Simulation summary

compound	space group	method	remark	result
In$_4$IrRh$_3$	P4/mmm, #123	r²SCAN	metallic, and in good metals electrons carry most of the heat	bulk over shear modulus 2.55; longitudinal sound speed 4.75 km/s; transverse sound speed 2.41 km/s; mean sound speed 2.70 km/s; Debye temperature 316 K; minimum lattice thermal conductivity 0.82 W/(m K)
C9H25NOPbSi2	P-1	r2SCAN+rVV10	-	electron density of states mass 11 m_e; effective density of conduction states at 300 K 9.1e+20 per cm³; distance to the next conduction band 0.71 eV; hole mass 24 m_e; hole density of states mass 12 m_e; effective density of valence states at 300 K 1e+21 per cm³